With DFT-r2SCAN, we obtain for the 197Au Mössbauer resonance in Au1 Ir1 Se4 (space group P2/m) an Au quadrupole splitting of 2.66 mm/s, a principal component of the electric field gradient at the gold site of 24.6 ×10²¹ V/m² and an asymmetry parameter η of the Au EFG tensor of 0.34. Calculations on the 193Ir Mössbauer resonance in As1 Ir1 Mg1 (space group P-62m) with DFT-r2SCAN yield an Ir quadrupole splitting of 1.25 mm/s, a principal component of the electric field gradient at the iridium site of 7.01 ×10²¹ V/m² and an asymmetry parameter η of the Ir EFG tensor of 1. With DFT-r2SCAN, we obtain for the 193Ir Mössbauer spectrum of Ca2IrAuN (space group P4/mmm) an Ir quadrupole splitting of -8.56 mm/s, a principal component of the electric field gradient at the iridium site of -55.5 ×10²¹ V/m² and an asymmetry parameter η of the Ir EFG tensor of 0.00. With DFT-r2SCAN, we obtain for the 197Au Mössbauer spectrum of CeAuAl3 (space group I4mm) an Au quadrupole splitting of -0.13 mm/s, a principal component of the electric field gradient at the gold site of -1.18 ×10²¹ V/m² and an asymmetry parameter η of the Au EFG tensor of 0.13.